Computed values

Calculations on Zr6GeN2Te in Pmmn (face: (0 0 1)) with r²SCAN yield a {001} Wulff area fraction of 30 %.

With r²SCAN, we obtain for tetragonal La₂HfN₂S₂ in I4₁/acd (face: (0 0 1)) a {001} Wulff area fraction of 60 %.

With r²SCAN, we obtain for tetragonal Ti₄TaC₄ (titanium tantalum carbide) in I4/m (face: (0 0 1)) a {001} Wulff area fraction of 34 %.

With r²SCAN, we obtain for tetragonal BaIr₂B₂ (barium iridium boride) in I4/mmm (face: (0 0 1)) a {001} Wulff area fraction of 29 %.

With r2SCAN+rVV10, we obtain for tetragonal TlInP₂ (thallium indium phosphide) in I4̄2d (face: (0 0 1)) a {001} Wulff area fraction of 9 %.

Calculations on tetragonal La₃BiO₂ (lanthanum bismuth oxide) in I4/mmm with r²SCAN yield a {001} Wulff area fraction of 1 %.

Calculations on tetragonal Na₂ZrCl₆ (sodium zirconium chloride) in P4₂/mnm (face: (0 0 1)) with r2SCAN+rVV10 yield a {001} Wulff area fraction of 11 %.

With r2SCAN+rVV10, we obtain for ZnAu2SnTe4 in I-42m (face: (0 0 1)) a {001} Wulff area fraction of 38 %.